Calculated properties

TiO2-II in Pbcn, (010) surface, 8.4 Å film
functional: DFT (PBE)
ionization potential: 7.13 eV
lab value: TiO2 (anatase, I41/amd): ionisation energy = 7.3 eV (valence band maximum relative to vacuum)

fluorite-type nickel disilicide
functional: BLYP
calculated band gap: 0.00 eV

ferroelectric lithium niobate
functional: DFT (PBE)
bulk modulus: 105 GPa
lab value: bulk modulus = 112 GPa

silver sulphide (Ag2S) in Cmcm, (100) slab, 9.3-Å-thick slab
functional: DFT (PBEsol)
surface energy: 0.32 J/m²

EuGe2-type barium disilicide (11-20), 6.1-Å-thick slab
functional: DFT-LDA
work function: 3.36 eV

NbMo2 (100) in Fmmm, 4.8-Å-thick slab
functional: PET-OMAD-S (machine-learned potential)
surface energy: 3.23 J/m²

Fe3Cu in Pm-3m
functional: EAM (force field)
transverse speed of sound in a polycrystal: 2.029 km/s
elastic Debye temperature: 297.2 K

zinc telluride (ZnTe) in P63mc, (10-10) slab, 12.4-Å-thick slab
functional: DFT (PBEsol)
ionization potential: 4.42 eV
lab value: ZnTe (phase not stated): ionisation energy = 5.76 eV (photothreshold)

strontium chloride (SrCl2) in Pnnm, (100) slab, 16.5-Å-thick slab
functional: DFT (r2SCAN)
mean distance to the nearest neighbour: 2.866 Å
distance between the film's outermost nuclei: 15.37 Å
shortest distance between two atoms: 2.811 Å

Ba4Pt2LiAuAs4 in Imm2
functional: PET-MAD-S 1.6 (machine-learned potential)
energy of formation: -1.13 eV per atom

In3Al3Sb2PAs3 in P31m
functional: DFT (PBE)
hole mass (harmonic mean over directions): 0.104 m_e
shear modulus (Hill average): 28.55 GPa
Young's modulus (Hill average): 72.70 GPa
highest zone-centre vibration of the computed cell: 379.3 cm⁻¹
energy of mixing from InAlPAs and InAlSbAs in the P3m1 structure: -8.595 meV/atom
Poisson's ratio (Hill average): 0.273

PdPtSTe in R3m, isolated sheet, 4 ML
functional: r2SCAN+D3(BJ)
mean distance to the nearest neighbour: 2.467 Å
height between the outermost atoms: 22.73 Å
mean spacing of the layers: 6.326 Å

Sc2InAlN4 (11-20) in R-3m, 4.7-Å-thick slab
functional: DFT (r2SCAN)
electron affinity: 3.21 eV

Tl4GeSnF12 in P-3m1, neutral F vacancy (next to 1 Sn), 36-atom cell
functional: DFT-LDA
mean outward shift of the defect site's first shell of neighbours: -0.101 Å
largest shift of a host atom: 0.374 Å

ZnCd2Hg3S3Te3 in Cm, (010) surface, 19.5 Å film
functional: Stillinger-Weber (force field)
surface energy: 0.58 J/m²

ZnCd3O4 in P-43m, point defect Cu_{Zn}, on 1 of 4 sublattice sites
functional: DFT (r2SCAN)
net spin moment of the cell: 1.074 μB
largest spin moment on one atom: 0.643 μB